Calculated properties

4H-silicon carbide, vanadium atom occupying a Si lattice site paired with a vacant Si site, 4H polytype, charge -2, spin 1/2, on the hexagonal site of Si and the quasi-cubic site of Si, about C1 symmetry, nucleus: Si with 4 C at 1.83 to 1.91 Å, 1.83 Å from the atom with the most spin, the lower in isotropic coupling's size of 2 such / HSE06 (remark: the ground state is unsure) / site spin magnetisation (Voronoi-cell integration): 0.005 electrons / PAW-sphere s spin population of the atom: -0.003 electrons / p-projected spin magnetization within the atom's PAW sphere: -0.008 electrons / d-projected spin magnetization within the atom's PAW sphere: 0.009 electrons
La2Si2O7 in non-crystalline form, reaction La-O + H2 → La-H + H-O of one molecule with one La-O bond, one site selected for a low-lying transition state and product, d(La–O) = 2.36 Å, ∠La–O–La = 109° and 110° involving this bond, attacked La with 7 O neighbors, leaving O with 3 La / PBE0-D3(BJ) on r2SCAN+rVV10 geometries (remark: a learned potential made the glass) / theoretical zone-centre energy gap of the cell prior to the molecule's arrival: 6.59 eV / theoretical reactant-state energy gap of the cell at the Gamma point (molecule alongside): 6.76 eV
monoclinic hafnium oxide, W atom occupying a Hf lattice site paired with a vacant O site, charge +1, spin 1/2, on the O site with 4 Hf at a mean 2.20 Å, about C1 symmetry, nucleus: Hf with 6 O at 2.00 to 2.23 Å, 3.48 Å from the atom with the most spin / HSE06 (remark: hardly checked against measurements for such a metal; the isotropic part lacks core polarization) / principal component of A(¹⁷⁷Hf) with the smallest absolute value: -10.3 MHz / hafnium-177 hyperfine interaction tensor eigenvalue with the middle absolute value: -11.4 MHz / ¹⁷⁷Hf principal hyperfine coupling constant (largest in magnitude): -13.9 MHz
monolayer of SnS-type SnSiSe2 whose upper sublayer holds Si and Se and whose lower sublayer holds Sn and Se, fixed-cell uniform switching path, s the path length in the coordinates of every atom / r2SCAN+rVV10 (remark: not checked against measurements; the gap closes away from the polar form, so it's sensitive to the k-mesh) / energy at reaction coordinate s = 2.36 Å with respect to the initial structure: 620.1 meV per 4-atom cell / energy at reaction coordinate s = 2.85 Å with respect to the initial structure: 173.0 meV per 4-atom cell / energy at reaction coordinate s = 3.16 Å with respect to the initial structure: 0.0 meV per 4-atom cell